Relaxed structures from a DFT study of interstitial Mo in Mg3CdTe4 (P-43m)

They can include metastable forms and reference structures, such as a clean host or a free molecule. Learned potentials proposed many of the starting structures, and made any amorphous part.

A periodic cell (Cd6Mg18MoTe24, charge +3, net moment 3 μB), relaxed in DD-RSH-CAM:
49
Lattice="6.4584 -6.4584 6.4584 6.4584 -6.4584 -6.4584 6.4584 12.9167 0" pbc="T T T"
Te 8.356 -4.85 -4.858
Te 8.079 1.618 -4.797
Te 11.373 4.878 -4.766
Mg 6.461 -3.287 -3.279
Mg 9.736 -0.043 -3.3
Mg 6.475 3.234 -3.173
Mg 12.865 3.151 -3.196
Mg 9.745 6.492 -3.195
Mg 9.44 -6.666 -2.997
Mg 13.153 -3.02 -2.996
Te 11.298 -4.845 -1.89
Te 8.25 -1.811 -1.785
Te 8.137 4.808 -1.669
Te 11.342 -11.211 -1.606
Te 4.876 -4.79 -1.581
Te 11.227 1.545 -1.606
Te 14.421 4.664 -1.457
Te 14.702 -1.512 -1.449
Te 4.828 1.626 -1.379
Cd 6.679 -0.264 -0.227
Mg 3.045 3.445 -0.191
Cd 6.564 6.457 -0.066
Cd 12.921 -6.442 0.006
Mg 9.726 -3.303 0.005
Mg 9.645 3.215 -0.031
Mg 9.642 9.694 -0.018
Mg 16.229 -3.219 0.122
Cd 12.908 0.031 0.108
Mg 16.169 3.183 0.106
Cd 12.831 6.411 0.113
Te 8.113 -4.834 1.65
Te 4.771 -1.386 1.624
Mo 4.851 1.601 1.61
Te 7.831 1.632 1.621
Te 4.899 4.561 1.6
Te 11.312 -8.051 1.666
Te 11.257 -1.7 1.661
Te 14.557 1.632 1.724
Te 11.189 4.744 1.693
Te 8.104 8.086 1.663
Mg 6.431 -3.212 3.16
Mg 9.694 0.03 3.182
Mg 9.668 -6.473 3.287
Mg 12.865 3.182 3.265
Mg 9.747 6.509 3.266
Te 7.979 -1.515 4.674
Te 14.552 4.785 4.793
Te 11.232 1.584 4.879
Cd 12.947 6.409 6.384

A periodic cell (Cd6Mg18MoTe24, charge +2, net moment 4 μB), relaxed in DD-RSH-CAM:
49
Lattice="6.4584 -6.4584 6.4584 6.4584 -6.4584 -6.4584 6.4584 12.9167 0" pbc="T T T"
Te 8.011 -4.795 -4.827
Te 8.093 1.548 -4.795
Te 11.296 4.828 -4.773
Mg 9.745 -0.117 -3.283
Mg 6.306 -3.217 -3.249
Mg 12.879 3.158 -3.229
Mg 9.709 6.465 -3.186
Mg 9.354 -6.554 -3.102
Mg 6.51 3.158 -3.145
Te 11.288 -4.842 -1.883
Te 8.159 -1.781 -1.746
Te 11.304 1.492 -1.658
Te 11.272 -11.175 -1.648
Te 4.786 -4.781 -1.558
Te 8.176 4.741 -1.632
Te 14.71 -1.595 -1.511
Te 14.402 4.732 -1.51
Te 4.817 1.625 -1.378
Cd 6.801 -0.106 -0.077
Mg 2.953 3.352 -0.101
Cd 12.89 -6.448 -0.029
Mg 9.733 -3.278 -0.037
Cd 19.276 0 -0.043
Mg 9.822 3.197 -0.039
Cd 6.589 6.379 -0.018
Mg 9.619 9.753 0.003
Mg 16.21 -3.294 0.099
Cd 12.96 -0.029 0.069
Mg 16.119 3.229 0.067
Cd 12.863 6.494 0.101
Te 11.214 -7.986 1.645
Te 11.349 -1.771 1.641
Te 4.755 -1.372 1.621
Mo 4.813 1.592 1.6
Te 8.229 1.615 1.647
Te 4.898 4.55 1.603
Te 8.103 -4.757 1.659
Te 14.559 1.624 1.7
Te 11.28 4.792 1.693
Te 8.116 8.082 1.654
Mg 6.398 -3.145 3.17
Mg 9.853 -0.043 3.214
Mg 9.739 6.489 3.248
Mg 9.628 -6.414 3.315
Mg 12.904 3.191 3.28
Mg 6.776 3.298 3.339
Te 8.025 -1.519 4.692
Te 14.501 4.851 4.834
Te 11.328 1.558 4.911

A periodic cell (Cd6Mg18MoTe24, charge +1, net moment 5 μB), relaxed in DD-RSH-CAM:
49
Lattice="6.4584 -6.4584 6.4584 6.4584 -6.4584 -6.4584 6.4584 12.9167 0" pbc="T T T"
Te 8.074 -4.766 -4.765
Te 11.297 -1.622 -4.805
Te 8.107 1.636 -4.821
Te 11.281 4.809 -4.809
Mg 6.373 -3.159 -3.156
Mg 12.921 -3.221 -3.222
Mg 9.7 0.013 -3.229
Mg 12.91 3.217 -3.221
Mg 9.682 6.449 -3.233
Mg 9.69 -6.453 -3.148
Te 4.839 1.668 -1.665
Te 11.292 -4.806 -1.625
Te 8.109 -1.639 -1.644
Te 14.559 -1.648 -1.633
Te 11.278 1.636 -1.632
Te 17.73 1.629 -1.634
Te 8.1 4.822 -1.634
Te 14.556 4.798 -1.634
Te 11.282 8.067 -1.633
Cd 12.926 -6.438 0.002
Mg 9.696 -3.226 0.004
Mg 16.148 -3.226 0
Mo 3.162 -0.008 -0.009
Cd 6.54 0.007 0.007
Cd 12.918 -0.01 -0.02
Cd 19.322 -0.017 0.004
Mg 9.684 3.221 -0.01
Mg 16.138 3.217 0.008
Mg 3.239 3.312 0.014
Cd 12.922 6.425 -0.003
Cd 6.47 6.454 0
Mg 9.677 9.6 0.006
Te 11.281 -8.092 1.614
Te 8.083 -4.818 1.614
Te 11.27 -1.626 1.632
Te 14.556 1.618 1.631
Te 11.261 4.822 1.627
Te 4.838 -1.668 1.665
Te 8.102 1.65 1.654
Te 8.087 8.081 1.66
Mg 12.82 3.135 3.147
Mg 9.68 -6.457 3.154
Mg 12.975 -3.161 3.161
Mg 9.687 0 3.232
Mg 9.68 6.44 3.237
Mg 6.512 -3.292 3.291
Te 8.088 -1.626 4.821
Te 11.267 1.618 4.84
Te 14.529 4.751 4.756

A periodic cell (Cd6Mg18MoTe24, net moment 4 μB), relaxed in DD-RSH-CAM with forces of up to 0.14 eV/Å left:
49
Lattice="6.4584 -6.4584 6.4584 6.4584 -6.4584 -6.4584 6.4584 12.9167 0" pbc="T T T"
Cd 12.896 6.396 -6.428
Te 11.332 -1.54 -4.811
Te 8.085 1.629 -4.777
Te 11.17 4.803 -4.794
Te 8.361 -4.576 -4.577
Mg 12.877 3.265 -3.26
Mg 6.382 -3.222 -3.204
Mg 12.885 -3.206 -3.233
Mg 9.689 0.009 -3.196
Mg 9.633 6.455 -3.216
Mg 9.753 -6.448 -3.112
Te 1.915 -1.902 -1.908
Te 14.574 4.78 -1.65
Te 11.348 -4.807 -1.57
Te 8.074 -1.64 -1.638
Te 14.535 -1.646 -1.646
Te 4.794 1.621 -1.616
Te 17.689 1.603 -1.635
Te 11.28 1.655 -1.63
Te 8.048 4.82 -1.628
Te 11.338 7.991 -1.636
Cd 13.006 -6.471 -0.015
Mg 9.669 -3.234 -0.01
Mg 16.091 -3.233 0.019
Mo 2.714 -0.05 0.029
Cd 6.514 0.01 0.012
Cd 12.917 -0.002 -0.017
Mg 9.673 3.242 -0.02
Mg 16.131 3.185 0.002
Mg 3.292 3.351 0.02
Cd 12.97 6.386 0.012
Cd 6.486 6.528 -0.009
Mg 9.777 9.586 -0.015
Te 11.338 -8.118 1.546
Te 8.092 -4.827 1.635
Te 4.829 -1.629 1.643
Te 11.255 -1.631 1.617
Te 14.51 1.629 1.642
Te 8.088 1.675 1.645
Te 11.24 4.835 1.63
Te 8.1 8.141 1.639
Mg 9.761 -6.476 3.107
Mg 12.891 -3.203 3.206
Mg 9.686 0.02 3.203
Mg 12.826 3.209 3.202
Mg 9.646 6.468 3.228
Mg 6.448 -3.305 3.285
Te 8.123 -1.652 4.774
Te 11.235 1.646 4.836

A periodic cell (Cd6Mg18MoTe24, charge -1, net moment 5 μB), relaxed in DD-RSH-CAM:
49
Lattice="6.4584 -6.4584 6.4584 6.4584 -6.4584 -6.4584 6.4584 12.9167 0" pbc="T T T"
Cd 11.668 1.261 -5.379
Te 8.15 -4.889 -4.811
Te 11.267 4.845 -4.84
Te 11.243 -1.947 -4.73
Mg 9.873 0.079 -3.323
Mg 12.843 3.071 -3.308
Mg 9.721 -6.543 -3.227
Mg 6.555 -3.237 -3.247
Mg 6.48 3.196 -3.218
Mg 9.725 6.456 -3.204
Mg 12.952 -3.364 -3.147
Te 4.918 -4.825 -1.678
Te 8.198 -1.609 -1.714
Te 14.536 -1.624 -1.651
Te 4.846 1.553 -1.685
Te 14.54 4.731 -1.703
Te 8.127 4.796 -1.694
Te 8.135 11.238 -1.653
Te 11.289 -4.943 -1.591
Te 11.316 1.609 -1.491
Cd 6.529 -6.493 -0.055
Mg 9.709 -3.251 -0.054
Mg 3.363 -3.221 -0.051
Mg 16.139 -3.241 -0.058
Cd 6.534 -0.037 -0.059
Mg 3.252 3.109 -0.051
Mg 16.16 3.189 -0.054
Cd 12.944 -6.556 0.032
Cd 0.06 -0.057 0.03
Mg 9.687 3.255 -0.001
Cd 12.948 -0.04 0.09
Mo 7.27 5.67 0.905
Te 11.289 -8.185 1.634
Te 8.139 -4.848 1.605
Te 14.52 -4.846 1.61
Te 11.28 -1.716 1.638
Te 4.915 -1.641 1.62
Te 8.098 1.618 1.604
Te 14.622 1.627 1.64
Te 11.322 4.852 1.599
Te 8.404 8.17 1.724
Mg 9.705 -6.514 3.189
Mg 6.513 -3.263 3.214
Mg 9.697 -0.02 3.167
Mg 12.939 3.229 3.162
Mg 9.799 6.426 3.297
Te 11.237 1.689 4.623
Te 8.148 -1.681 4.812
Te 4.929 -4.842 4.856

A periodic cell (Cd6Mg18MoTe24, charge -2, net moment 2 μB), relaxed in DD-RSH-CAM:
49
Lattice="6.4584 -6.4584 6.4584 6.4584 -6.4584 -6.4584 6.4584 12.9167 0" pbc="T T T"
Te 8.1 1.688 -4.757
Te 11.385 4.979 -4.829
Te 8.228 -5.099 -4.733
Te 11.266 -1.6 -4.706
Mg 6.517 -3.441 -3.424
Mg 12.833 3.276 -3.263
Mg 9.686 0.06 -3.162
Mg 6.403 3.257 -3.175
Mg 9.736 6.351 -3.162
Mg 9.687 -6.466 -2.861
Te 8.16 -1.821 -1.806
Te 4.814 -4.786 -1.604
Te 14.568 -1.687 -1.554
Te 11.261 1.679 -1.554
Te 11.359 -4.739 -1.493
Te 14.472 4.728 -1.49
Te 8.095 4.81 -1.549
Cd 5.481 -1.182 -1.378
Te 5.176 1.892 -1.173
Te 7.742 11.017 -1.17
Mo 3.23 -0.002 -0.418
Cd 12.998 -6.45 0.03
Cd 12.916 -0.003 0.012
Cd 12.835 6.445 0.029
Mg 3.251 -3.202 0.145
Mg 9.676 -3.191 0.064
Mg 3.194 3.18 0.137
Mg 16.154 3.179 0.067
Cd 6.455 6.451 0.081
Mg 16.26 -3.139 0.158
Mg 9.569 3.132 0.158
Te 11.303 -8.105 1.621
Te 8.066 -4.817 1.624
Te 7.987 1.476 1.635
Te 11.245 -1.581 1.699
Te 4.68 -1.374 1.716
Te 14.584 1.574 1.705
Te 11.27 4.767 1.7
Te 8.097 8.044 1.76
Mg 6.402 -3.014 3.03
Mg 6.534 3.178 3.193
Mg 9.64 0.102 3.296
Mg 12.965 3.198 3.286
Mg 9.687 6.393 3.3
Mg 9.687 -6.461 3.382
Te 4.754 -4.632 4.642
Te 8.099 -1.675 4.851
Te 11.277 1.642 4.911
Cd 7.427 -5.289 5.086

A periodic cell (Cd6Mg18MoTe24, charge +6), relaxed in DD-RSH-CAM with forces of up to 0.11 eV/Å left:
49
Lattice="6.4584 -6.4584 6.4584 6.4584 -6.4584 -6.4584 6.4584 12.9167 0" pbc="T T T"
Te 8.221 -4.702 -4.739
Te 11.152 -1.756 -4.741
Te 11.253 4.81 -4.729
Mg 9.655 -6.883 -3.261
Mg 6.011 -3.296 -3.257
Mo 9.687 -3.231 -3.275
Mg 9.73 0.436 -3.272
Mg 12.916 3.23 -3.236
Mg 9.627 6.434 -3.224
Te 11.154 -4.681 -1.826
Te 8.222 -1.765 -1.84
Te 4.87 1.56 -1.758
Te 11.279 -11.218 -1.599
Te 14.621 -1.546 -1.565
Te 11.355 1.668 -1.57
Te 8.103 4.756 -1.61
Te 14.481 4.791 -1.573
Te 11.215 8.004 -1.563
Te 8.129 11.241 -1.601
Mg 3.229 3.225 -0.426
Cd 6.877 6.855 -0.352
Mg 16.187 -3.174 0.024
Cd 12.996 0.066 0.042
Mg 16.044 3.143 0.004
Mg 9.79 3.316 0.002
Cd 12.842 6.388 0.04
Mg 9.646 9.633 0.024
Mg 9.682 -3.221 0.343
Cd 13.255 -6.836 0.358
Cd 6.126 0.373 0.365
Te 11.15 -8.064 1.574
Te 8.043 -4.887 1.622
Te 14.469 -4.72 1.578
Te 4.9 -1.739 1.583
Te 11.332 -1.568 1.625
Te 8.229 1.611 1.579
Te 14.545 1.645 1.717
Te 11.285 4.818 1.717
Te 8.122 8.109 1.73
Mg 9.58 -6.487 3.238
Mg 6.473 -3.323 3.237
Mg 12.898 -3.14 3.237
Mg 9.795 0.031 3.243
Mg 12.911 3.227 3.246
Mg 6.903 3.297 3.203
Mg 9.749 6.489 3.239
Te 8.049 -1.567 4.697
Te 11.249 1.669 4.869
Cd 12.51 6.054 6.106

A periodic cell (Cd6Mg18MoTe24, charge -3, net moment 1 μB), relaxed in DD-RSH-CAM:
49
Lattice="6.4584 -6.4584 6.4584 6.4584 -6.4584 -6.4584 6.4584 12.9167 0" pbc="T T T"
Te 11.218 -1.674 -4.781
Te 8.12 1.694 -4.782
Te 11.362 4.957 -4.815
Te 8.18 -5.138 -4.639
Mg 6.51 -3.421 -3.38
Mg 12.858 3.265 -3.282
Mg 9.691 0.02 -3.208
Mg 9.743 6.364 -3.151
Mg 9.685 -6.464 -2.811
Te 8.158 -1.788 -1.776
Te 4.791 -4.782 -1.589
Te 14.572 -1.671 -1.592
Te 11.258 1.661 -1.591
Te 8.092 4.835 -1.555
Te 11.377 -4.725 -1.469
Te 14.454 4.714 -1.466
Cd 5.464 -1.166 -1.307
Te 5.319 1.853 -1.209
Te 7.595 11.052 -1.196
Mo 3.225 -0.002 -0.335
Cd 13.006 -6.47 0.035
Mg 3.266 -2.969 0.017
Cd 12.918 -0.002 -0.011
Mg 3.182 2.947 0.01
Cd 12.826 6.462 0.035
Mg 9.665 -3.192 0.062
Mg 16.268 -3.143 0.119
Mg 9.562 3.132 0.12
Mg 16.168 3.185 0.069
Cd 6.457 6.452 0.121
Te 11.293 -8.092 1.638
Te 8.076 -4.824 1.634
Te 8.01 1.496 1.648
Te 11.247 -1.571 1.681
Te 14.585 1.565 1.689
Te 11.252 4.758 1.677
Te 8.149 8.118 1.685
Te 4.724 -1.331 1.809
Mg 6.408 -3.033 3.071
Mg 6.51 3.188 3.175
Mg 12.872 -3.189 3.269
Mg 9.634 0.086 3.305
Mg 12.958 3.186 3.274
Mg 9.683 6.431 3.254
Mg 9.686 -6.452 3.462
Te 4.753 -4.661 4.671
Te 8.123 -1.682 4.865
Te 11.281 1.613 4.903
Cd 7.436 -5.305 5.161

A periodic cell (Cd6Mg18MoTe24, charge +5, net moment 1 μB), relaxed in DD-RSH-CAM:
49
Lattice="6.4584 -6.4584 6.4584 6.4584 -6.4584 -6.4584 6.4584 12.9167 0" pbc="T T T"
Te 8.183 -4.712 -4.745
Te 11.192 -1.741 -4.748
Te 11.261 4.818 -4.741
Mo 9.691 -3.228 -3.259
Mg 9.662 -6.783 -3.235
Mg 6.092 -3.272 -3.237
Mg 9.717 0.332 -3.236
Mg 12.917 3.232 -3.236
Mg 9.636 6.451 -3.228
Te 11.208 -4.701 -1.783
Te 8.172 -1.751 -1.788
Te 4.856 1.583 -1.736
Te 11.269 -11.219 -1.616
Te 14.627 -1.576 -1.579
Te 11.349 1.659 -1.589
Te 8.112 4.759 -1.624
Te 14.491 4.801 -1.59
Te 11.211 8.03 -1.577
Te 8.127 11.237 -1.623
Mg 3.229 3.23 -0.338
Cd 6.839 6.823 -0.342
Mg 16.19 -3.184 0.026
Cd 12.988 0.037 0.02
Mg 16.053 3.163 0.002
Mg 9.784 3.297 -0.001
Cd 12.853 6.416 0.023
Mg 9.645 9.64 0.022
Cd 13.216 -6.801 0.338
Mg 9.687 -3.226 0.277
Cd 6.16 0.341 0.338
Te 11.151 -8.074 1.593
Te 8.045 -4.861 1.626
Te 14.503 -4.744 1.604
Te 4.866 -1.714 1.604
Te 11.33 -1.592 1.625
Te 8.225 1.618 1.591
Te 14.54 1.636 1.69
Te 11.29 4.826 1.691
Te 8.115 8.103 1.718
Mg 9.591 -6.469 3.232
Mg 6.466 -3.297 3.233
Mg 12.903 -3.161 3.233
Mg 9.78 0.012 3.232
Mg 12.91 3.226 3.224
Mg 6.825 3.272 3.217
Mg 9.739 6.473 3.234
Te 8.058 -1.582 4.722
Te 11.248 1.669 4.844
Cd 12.546 6.087 6.115

A periodic cell (Cd6Mg18MoTe24, charge +2, net moment 2 μB), relaxed in DD-RSH-CAM:
49
Lattice="6.4584 -6.4584 6.4584 6.4584 -6.4584 -6.4584 6.4584 12.9167 0" pbc="T T T"
Te 8.274 -4.861 -4.82
Te 8.084 1.614 -4.812
Te 11.361 4.869 -4.777
Mg 6.461 -3.273 -3.273
Mg 9.729 -0.044 -3.294
Mg 6.471 3.225 -3.193
Mg 12.873 3.162 -3.198
Mg 9.737 6.482 -3.195
Mg 9.46 -6.624 -3.033
Mg 13.117 -3.039 -3.028
Te 11.308 -4.853 -1.862
Te 8.225 -1.782 -1.752
Te 8.129 4.801 -1.662
Te 4.854 -4.783 -1.586
Te 11.226 1.565 -1.607
Te 14.686 -1.53 -1.47
Te 4.844 1.611 -1.473
Te 14.441 4.687 -1.477
Cd 6.634 -0.21 -0.21
Mg 3.146 3.33 -0.097
Cd 12.924 -6.448 -0.033
Mg 9.739 -3.315 -0.018
Mg 3.209 -3.187 0.01
Mg 9.616 3.188 -0.001
Cd 6.534 6.437 -0.045
Mg 16.225 -3.231 0.103
Cd 12.9 0.025 0.092
Mg 16.174 3.187 0.089
Cd 12.836 6.425 0.096
Te 8.102 -4.824 1.642
Te 4.788 -1.406 1.645
Mo 4.834 1.617 1.603
Te 7.858 1.617 1.646
Te 4.912 4.632 1.636
Te 11.31 -8.053 1.652
Te 11.253 -1.692 1.651
Te 14.557 1.631 1.712
Te 11.195 4.752 1.68
Te 8.102 8.093 1.65
Mg 6.444 -3.184 3.178
Mg 9.664 0.009 3.197
Mg 9.673 -6.463 3.267
Mg 12.871 3.192 3.262
Mg 9.733 6.506 3.257
Te 4.877 -4.763 4.838
Te 8.054 -1.595 4.756
Te 14.554 4.796 4.796
Te 11.242 1.583 4.861
Cd 6.501 -6.48 6.405

A periodic cell (Cd6Mg18MoTe24, charge +2, net moment 4 μB), relaxed in DD-RSH-CAM:
49
Lattice="6.4584 -6.4584 6.4584 6.4584 -6.4584 -6.4584 6.4584 12.9167 0" pbc="T T T"
Te 8.191 -4.849 -4.837
Te 8.129 1.601 -4.794
Te 11.343 4.863 -4.773
Mg 6.431 -3.283 -3.259
Mg 9.744 -0.079 -3.286
Mg 6.486 3.224 -3.223
Mg 12.879 3.168 -3.208
Mg 9.727 6.48 -3.191
Mg 9.461 -6.568 -2.995
Mg 13.14 -3.131 -3
Te 11.297 -4.844 -1.699
Te 8.212 -1.792 -1.746
Te 8.133 4.791 -1.661
Te 4.833 -4.788 -1.571
Te 4.826 1.622 -1.58
Te 11.249 1.555 -1.635
Te 14.679 -1.538 -1.487
Te 14.44 4.696 -1.487
Cd 6.672 -0.133 -0.235
Mg 3.063 3.314 -0.188
Cd 12.924 -6.453 0.041
Mg 9.717 -3.288 0.041
Mg 3.187 -3.184 0.001
Mg 9.68 3.207 -0.023
Cd 6.545 6.423 -0.04
Mg 16.22 -3.226 0.096
Cd 12.909 0.03 0.082
Mg 16.164 3.185 0.082
Cd 12.836 6.428 0.09
Te 4.782 -1.379 1.632
Mo 4.859 1.586 1.622
Te 8.011 1.624 1.637
Te 4.895 4.544 1.609
Te 8.099 8.09 1.649
Te 11.294 -8.082 1.663
Te 8.069 -4.814 1.655
Te 11.276 -1.674 1.656
Te 14.558 1.63 1.709
Te 11.216 4.761 1.687
Mg 9.659 -6.469 3.235
Mg 6.425 -3.177 3.183
Mg 9.725 0.017 3.209
Mg 9.727 6.501 3.249
Mg 12.883 3.192 3.264
Te 8.018 -1.538 4.724
Te 4.855 -4.76 4.824
Te 14.543 4.811 4.798
Te 11.268 1.589 4.887
Cd 12.92 6.433 6.403

A periodic cell (Cd6Mg18MoTe24, charge -1, net moment 1 μB), relaxed in DD-RSH-CAM:
49
Lattice="6.4584 -6.4584 6.4584 6.4584 -6.4584 -6.4584 6.4584 12.9167 0" pbc="T T T"
Te 11.434 4.99 -4.871
Te 8.296 -4.976 -4.761
Te 8.126 1.664 -4.76
Te 11.327 -1.568 -4.665
Mg 6.496 -3.428 -3.379
Mg 12.806 3.295 -3.233
Mg 9.765 6.345 -3.195
Mg 9.692 0.064 -3.133
Mg 9.685 -6.461 -2.901
Te 8.187 -1.85 -1.777
Te 4.84 -4.82 -1.597
Te 8.113 4.811 -1.559
Te 11.347 -4.767 -1.501
Te 14.576 -1.699 -1.536
Te 11.255 1.686 -1.535
Te 4.904 1.936 -1.45
Te 14.484 4.756 -1.503
Te 8 10.983 -1.435
Cd 5.602 -1.075 -1.224
Mo 3.238 0.01 -0.392
Cd 12.918 -0.005 0.005
Cd 6.454 6.455 0.042
Cd 12.962 -6.449 0.065
Mg 9.698 -3.234 0.108
Mg 16.134 3.22 0.102
Cd 12.872 6.446 0.062
Mg 16.273 -3.138 0.164
Mg 9.561 3.128 0.165
Mg 3.243 3.376 0.163
Mg 9.651 9.528 0.162
Te 7.934 1.463 1.585
Te 11.3 -8.098 1.684
Te 8.073 -4.833 1.692
Te 11.245 -1.567 1.695
Te 4.602 -1.496 1.692
Te 14.587 1.561 1.696
Te 11.248 4.789 1.694
Te 8.039 8.012 1.802
Mg 6.42 -3.031 3.07
Mg 12.944 -3.143 3.209
Mg 6.562 3.156 3.225
Mg 12.896 3.152 3.209
Mg 9.608 0.111 3.259
Mg 9.681 6.383 3.326
Mg 9.678 -6.483 3.383
Te 4.735 -4.61 4.667
Te 8.07 -1.639 4.855
Te 11.264 1.644 4.893
Cd 7.308 -5.399 5.245

A periodic cell (Cd6Mg18MoTe24, charge -1, net moment 3 μB), relaxed in DD-RSH-CAM:
49
Lattice="6.4584 -6.4584 6.4584 6.4584 -6.4584 -6.4584 6.4584 12.9167 0" pbc="T T T"
Te 11.479 5.017 -4.972
Te 11.338 -1.622 -4.766
Te 8.155 1.68 -4.765
Te 8.237 -4.865 -4.613
Mg 12.835 3.331 -3.284
Mg 9.812 6.385 -3.273
Mg 6.482 -3.262 -3.182
Mg 9.772 0.052 -3.206
Mg 6.557 3.334 -3.217
Mg 9.685 -6.46 -2.904
Te 8.267 -1.726 -1.692
Te 17.562 1.733 -1.707
Te 4.682 1.952 -1.721
Te 8.235 10.955 -1.728
Te 4.853 -4.853 -1.591
Te 14.542 -1.714 -1.598
Te 11.291 1.707 -1.598
Te 8.188 4.848 -1.589
Te 11.339 -4.756 -1.505
Te 14.494 4.747 -1.506
Cd 5.824 -0.728 -0.869
Mo 3.219 -0.007 -0.173
Cd 12.915 -0.005 -0.036
Cd 6.456 6.451 -0.022
Cd 12.967 -6.418 0.065
Mg 9.712 -3.24 0.146
Mg 16.254 -3.122 0.123
Mg 9.576 3.112 0.122
Mg 16.119 3.232 0.147
Mg 3.169 3.312 0.13
Cd 12.866 6.406 0.066
Mg 9.74 9.591 0.124
Te 7.891 1.434 1.488
Te 11.337 -8.081 1.688
Te 8.036 -4.844 1.688
Te 11.289 -1.573 1.697
Te 14.54 1.565 1.697
Te 11.214 4.771 1.693
Te 8.029 8.072 1.689
Te 4.668 -1.601 1.839
Mg 9.56 0.066 3.185
Mg 6.536 3.122 3.176
Mg 12.813 3.116 3.241
Mg 9.688 -6.463 3.283
Mg 6.434 -3.195 3.264
Mg 9.598 6.402 3.25
Te 8.063 -1.616 4.865
Te 11.184 1.601 4.871
Cd 7.084 -5.728 5.579

A periodic cell (Cd6Mg18MoTe24, charge -1, net moment 3 μB), relaxed in DD-RSH-CAM:
49
Lattice="6.4584 -6.4584 6.4584 6.4584 -6.4584 -6.4584 6.4584 12.9167 0" pbc="T T T"
Cd 12.98 6.331 -6.354
Te 8.214 -4.941 -4.823
Te 8.211 1.642 -4.846
Te 11.254 4.698 -4.827
Te 11.211 -2.076 -4.666
Mg 10.304 0.285 -3.451
Mg 12.693 2.722 -3.354
Mg 6.652 -3.239 -3.252
Mg 9.732 -6.651 -3.222
Mg 6.629 3.257 -3.177
Mg 9.68 6.328 -3.172
Mg 12.91 -3.506 -3.119
Te 4.941 -4.871 -1.767
Te 8.335 -1.548 -1.822
Te 14.479 4.613 -1.771
Te 1.698 -1.666 -1.674
Te 14.36 -1.492 -1.717
Te 4.928 1.548 -1.749
Te 11.423 -11.329 -1.521
Te 11.279 -5.042 -1.523
Te 7.859 5.081 -1.507
Te 11.024 1.893 -1.299
Mg 3.389 -3.257 -0.151
Cd 6.578 -6.518 -0.138
Mg 9.712 -3.228 -0.095
Mg 16.03 -3.119 -0.104
Cd 6.591 -0.121 -0.146
Mg 3.289 3.053 -0.119
Mg 16.148 3.202 -0.059
Cd 5.811 7.135 0.037
Cd 13.025 -6.556 0.102
Cd 12.743 0.155 0.054
Mg 9.375 3.555 0.212
Te 11.332 -8.212 1.64
Te 8.149 -4.853 1.563
Te 4.936 -1.693 1.56
Te 11.341 -1.741 1.623
Te 8.052 1.541 1.623
Te 14.636 1.572 1.625
Te 11.379 4.903 1.611
Te 8.523 8.236 1.8
Mo 6.768 6.182 2.338
Mg 9.744 -6.499 3.143
Mg 9.666 -0.127 3.114
Mg 13.021 3.261 3.097
Mg 6.495 -3.321 3.197
Mg 9.881 6.434 3.314
Te 10.979 1.938 4.418
Te 8.146 -1.724 4.814

A periodic cell (Cd6Mg18MoTe24, charge -1, atomic moments summing to 3.9 μB), relaxed in r2SCAN+rVV10 with forces of up to 0.10 eV/Å left:
49
Lattice="6.4584 -6.4584 6.4584 6.4584 -6.4584 -6.4584 6.4584 12.9167 0" pbc="T T T"
Cd 11.654 1.27 -5.441
Te 8.156 -4.915 -4.814
Te 8.069 1.609 -4.84
Te 11.26 4.832 -4.833
Te 11.227 -1.987 -4.724
Mg 9.905 0.067 -3.344
Mg 12.86 3.055 -3.323
Mg 9.734 -6.558 -3.226
Mg 6.577 -3.247 -3.248
Mg 6.499 3.22 -3.206
Mg 9.702 6.445 -3.191
Mg 12.957 -3.382 -3.14
Te 4.929 -4.839 -1.691
Te 8.216 -1.603 -1.72
Te 4.865 1.548 -1.696
Te 14.538 4.72 -1.705
Te 11.304 -4.963 -1.574
Te 14.506 -1.601 -1.642
Te 8.044 4.883 -1.631
Te 8.138 11.231 -1.649
Te 11.293 1.638 -1.5
Cd 6.54 -6.493 -0.062
Mg 9.716 -3.254 -0.055
Mg 3.383 -3.227 -0.065
Mg 16.108 -3.222 -0.057
Cd 6.548 -0.039 -0.067
Mg 3.251 3.082 -0.065
Mg 16.166 3.182 -0.054
Cd 12.96 -6.572 0.044
Mg 9.649 3.301 -0.017
Cd 6.522 12.834 0.037
Cd 12.92 -0.013 0.088
Mo 7.213 5.713 1.012
Te 11.303 -8.2 1.637
Te 8.147 -4.857 1.603
Te 11.287 -1.709 1.636
Te 4.931 -1.643 1.611
Te 8.1 1.616 1.59
Te 14.615 1.621 1.636
Te 11.331 4.861 1.582
Te 8.43 8.177 1.724
Mg 12.945 3.243 3.149
Mg 9.719 -6.523 3.186
Mg 6.519 -3.272 3.213
Mg 9.691 -0.025 3.161
Mg 9.807 6.416 3.303
Te 11.204 1.73 4.599
Te 8.155 -1.682 4.816
Te 4.943 -4.859 4.868

A periodic cell (Cd6Mg18MoTe24, charge +1, net moment 5 μB), relaxed in HSE06:
49
Lattice="6.4584 -6.4584 6.4584 6.4584 -6.4584 -6.4584 6.4584 12.9167 0" pbc="T T T"
Te 8.078 -4.795 -4.793
Te 11.298 -1.626 -4.817
Te 8.112 1.618 -4.839
Te 11.277 4.806 -4.817
Mg 6.41 -3.19 -3.186
Mg 9.703 0.008 -3.226
Mg 12.912 3.21 -3.23
Mg 9.685 6.457 -3.239
Mg 9.687 -6.481 -3.15
Te 4.862 1.699 -1.706
Te 11.284 -4.814 -1.641
Te 8.104 -1.638 -1.645
Te 14.535 -1.649 -1.645
Te 11.281 1.634 -1.631
Te 17.726 1.628 -1.639
Te 8.111 4.834 -1.62
Te 14.531 4.806 -1.629
Te 11.287 8.072 -1.636
Cd 12.914 -6.442 -0.008
Mg 9.703 -3.216 -0.004
Mg 16.131 -3.218 -0.021
Mo 3.298 0.006 -0.009
Cd 6.517 0 -0.013
Cd 12.929 -0.003 -0.031
Cd 19.295 -0.015 0.003
Mg 9.699 3.225 -0.004
Mg 16.127 3.221 0.004
Mg 3.249 3.308 -0.005
Cd 12.9 6.435 0.002
Cd 6.456 6.464 -0.018
Mg 9.688 9.604 0.013
Te 11.291 -8.099 1.607
Te 8.095 -4.828 1.603
Te 11.281 -1.615 1.619
Te 8.091 1.633 1.626
Te 14.549 1.622 1.63
Te 11.266 4.833 1.634
Te 8.081 8.076 1.64
Te 4.858 -1.694 1.687
Mg 13.021 -3.134 3.13
Mg 9.702 -6.456 3.15
Mg 9.703 0.012 3.216
Mg 6.458 3.221 3.212
Mg 12.86 3.181 3.173
Mg 9.661 6.434 3.234
Mg 6.547 -3.31 3.308
Te 8.101 -1.609 4.819
Te 11.275 1.636 4.83
Te 14.535 4.79 4.788
